First-principles data

[DFT-r2SCAN] Ga2O3 with an amorphous structure, Ga atom (bonded to 4 O; 3.91 Å from the defect) at an O vacancy (charge 0; the missing O was bonded to 3 Ga; nearest metals Ga at 1.7 Å, Ga at 1.9 Å, Ga at 3.1 Å, Ga at 3.2 Å and Ga at 3.7 Å) (remark: not checked against measurements; a learned potential made the glass; includes a lasting rearrangement of the glass; with the core hole its sign may differ): initial-state Ga 1s binding-energy shift (relative to its element's mean in the defect-free film) = 0.05 eV, initial-state Ga 1s binding-energy shift (relative to the same atom without the defect) = 0.15 eV
[DFT-r2SCAN] amorphous InGaZnO4 of low density (5.24 g/cm³), Ga atom (bonded to 4 O; 3.78 Å from the defect) at interstitial H (charge +1; as a hydroxyl; nearest metals Zn at 2.4 Å, Zn at 2.4 Å, In at 2.7 Å, In at 2.7 Å and In at 2.7 Å) (remark: not checked against measurements; a learned potential made the glass; without the cell's charged background, about 0.2 eV higher per unit of positive charge; with the core hole its sign may differ): initial-state Ga 1s binding-energy shift (relative to its element's mean in the defect-free film) = -0.07 eV, initial-state Ga 1s binding-energy shift (relative to the same atom without the defect) = 0.09 eV